Calculated properties

At the DD-r²SCAN + one-dimensional multiphonon theory with HSE06 coupling level, Ti on Ga's site next to a vacancy of O in beta-Ga2O3 (space group C2/m) (on the Ga site with 6 O neighbours at a mean 2.00 Å and the O site with 4 Ga neighbours at a mean 2.01 Å, net spin 0 μB at charge +3 and 1 μB at charge +2) (remark: one charge is never the lowest (negative U); the pair isn't bound at some charges; from an extrapolated curve; other routes probably dominate; such values missed their lab check badly, and real capture can be far faster) shows a direct multiphonon capture cross-section at 300 K (electron capture at charge +3) of 4.8e-19 cm². At the HISS + one-dimensional multiphonon theory with HSE06 coupling level, Ru on Si's site in 3C-SiC (space group F-43m) (net spin 1 μB at charge +1 and 0 μB at charge 0) (remark: from an extrapolated curve; other routes probably dominate; such values missed their lab check badly, and real capture can be far faster) shows a direct multiphonon capture cross-section at 300 K (hole capture at charge 0) of 4.6e-24 cm². According to HISS + one-dimensional multiphonon theory with HSE06 coupling, Ge substituting for Ga next to Li substituting for Ga (Ge_{Ga}–Li_{Ga}) in wurtzite GaN (space group P6₃mc, No. 186) (net spin 1 μB at charge 0 and 0 μB at charge -1) (remark: from an extrapolated curve; such values missed their lab check badly, and real capture can be far faster) has a direct multiphonon capture cross-section at 300 K (hole capture at charge -1) of 1.1e-14 cm². At the HISS + one-dimensional multiphonon theory with HSE06 coupling level, Zn on Zr's site in monoclinic ZrO2 (space group P21/c) (net spin 2 μB at charge +2 and 1 μB at charge +1) (remark: the same atoms are lower as another defect; one charge is never the lowest (negative U); the host also self-traps holes; such values missed their lab check badly, and real capture can be far faster) shows a direct multiphonon capture cross-section at 300 K (hole capture at charge +1) of 1.4e-16 cm². According to DD-r²SCAN + one-dimensional multiphonon theory with HSE06 coupling, C substituting for Al (C_{Al}) in w-AlN (net spin 1 μB at charge -2 and 0 μB at charge -3, in a metastable form at charge -2) (remark: one charge is never the lowest (negative U); such values missed their lab check badly, and real capture can be far faster) has a direct multiphonon capture cross-section at 300 K (electron capture at charge -2) of 7.9e-21 cm². According to HISS + one-dimensional multiphonon theory with HSE06 coupling, C substituting for O next to a missing O atom (C_{O}–v_{O}) in alpha-quartz SiO₂ (net spin 2 μB at charge 0 and 1 μB at charge -1) (remark: the spin is unsure; from an extrapolated curve; such values missed their lab check badly, and real capture can be far faster) has a direct multiphonon capture cross-section at 300 K (electron capture at charge 0) of 1.3e-24 cm².